[r²SCAN+rVV10] a-Zn₀.₆₉W₀.₁₉Ge₀.₁₂O₁.₅ (remark: a learned potential made the glass; this method failed its lab check; its conductivities tend to be low): Allen-Feldman thermal conductivity (600 K) = 0.690 W/(m K)